Computed values

Formula, Symmetry, System, Functional, Remark, Result
transition state of the gas-phase reaction Hf(CH3O)(MeCp)2(CH3) + cyclo[NHSiH2NHSiH2] → Hf(cyclo[NSiH2NHSiH2])(CH3O)(MeCp)(CH3) + MeCpH, -, singlet path; second reactant: a molecular model of a silazane ring of two Si; surface modeled: silicon nitride; MeCpH: 1-methylcyclopentadiene, ωB97X-D3(BJ), -, length of the forming H–C bond 1.37 Å; Mayer bond order of the forming H-C bond 0.55
gas-phase reaction GeH3(CF3) → GeH3 + CF3, -, -, CCSD(T)//PBE0-D3(BJ), -, reaction enthalpy for bond cleavage at 298 K 321.0 kJ/mol
"Ru(0001), with a quarter layer of O in hcp hollows (2×2)", -, "C atom (bonded to 2 H and 2 C; one of 2 alike) of intact adsorbed 3-hexyne, coverage 0.99 per nm²", PBEsol ΔSCF on r²SCAN+rVV10 geometries, not checked against measurements, "core-level C 1s binding-energy shift (relative to C bonded to 2 H and 2 C in gaseous hexyne, after adding the adsorbate-free surface's work function) -1.31 eV"
4H-SiC, -, "pair made of a phosphorus-on-silicon substitution and a carbon monovacancy, 4H polytype, charge +1, on the C site with 4 Si at 1.88 to 1.90 Å and the Si site with 4 C at 1.89 to 1.90 Å, atom: P with 3 C at 1.86 Å, part of the defect", DFT (r2SCAN), the vacancy's electrons may be shared out unevenly, net Bader charge on P in the ground state 1.24 e
the gas-phase reaction SiH3(SiCl3) → SiH2 + SiHCl3, -, -, CCSD(T)//PBE0-D3(BJ), -, ΔH(298 K) of reaction 223.7 kJ/mol
"C at the Rh/TaN coincidence phase boundary, (111) plane of Rh against the Ta-terminated (0001) plane of WC-type TaN", -, "one impurity atom per 1.00 nm², near-coincidence match of 16:13 surface cells, in-plane rotation 13.9°, misfit accommodated by straining TaN 1.5% and 1.5%", DFT (r2SCAN), "this method missed its lab check; an idealized interface, with no sites tried inside the TaN; the host has moments that may be an artifact; the conductor would break within itself first", "Rice-Wang ΔW_sep per solute, solute retained on the cleaved Rh surface (< 0 embrittling) 0.00 eV; Δ(2γ_int), solute on the Rh fracture surface 0.00 J m-2"
baddeleyite-type HfO₂, -, "pair made of a niobium-on-hafnium substitution and an interstitial nitrogen atom, defect charge +4, C1 point symmetry", DFT (r2SCAN), -, mean separation of the defect's nitrogen atom from 3 neighbouring oxygen atoms 1.420 Å; total magnetic moment (spin contribution) 0 μB
Al atom dissolved interstitially in amorphous SiBCN with 8% H content, -, "total cell charge +3, mean over cells of the lowest-energy site", DFT (r2SCAN), the glass is a bond-switching model; the guest binds to a flaw of the glass in some cells, atoms-in-molecules (AIM) charge on Al 2.50 e; total spin moment M_tot 0 μB
beta-Si₃N₄, "P6₃/m, #176", "pair made of a phosphorus-on-silicon substitution and a nitrogen monovacancy, lowest formation energy configuration for each q", DD-r²SCAN, not checked against measurements, (2+/0) charge transition level above the VBM 2.31 eV; pressure coefficient of the (+2/0) charge transition level with respect to the valence band edge -6 meV/GPa; ∂(E_CBM − ε(+2/0))/∂P 20 meV/GPa
InGaZnO4, P2/m, "Li on Zn's site, Ga and Zn ordered in rows, charge +1, spin 1, about C1 symmetry, nucleus: In with 6 O at 2.15 to 2.26 Å, 3.09 Å from the atom with the most spin", hybrid DFT (HSE06), -, quadrupolar coupling constant CQ of ¹¹⁵In 203 MHz; η 0.48; Voronoi atomic spin population ρ -0.003 electrons; atomic s spin population ρs (PAW sphere) -0.002 electrons; site-projected net spin of p character (PAW sphere) -0.002 electrons
clean Pt(111), -, "reaction BuPO3H2 → C4H10O3P* + H* (by C-H scission; BuPO3H2 = butylphosphonic acid), at a gas pressure of 10 Pa, in a 1.07 nm² simulation cell", transition-state theory on r²SCAN+rVV10, this method missed its lab check on sticking probabilities; its electronic state is in doubt; with estimated vibrations, "log₁₀ of the Arrhenius prefactor for the surface reaction starting from the adsorbed state, in s⁻¹, at 250 °C 12.4; log10(k/s⁻¹) from the adsorbed state at 250 °C 4.8"
dissociation of adsorbed Ta(HI)(NH)I₂ to adsorbed Ta(NH)I₂ and HI on N-terminated ε-TaN(10-11), -, -, RPBE//rev-vdW-DF2, "only an estimate, as no saddle converged; the top lies below the separated reactants or products", activation energy from the adsorbed reactant -0.24 eV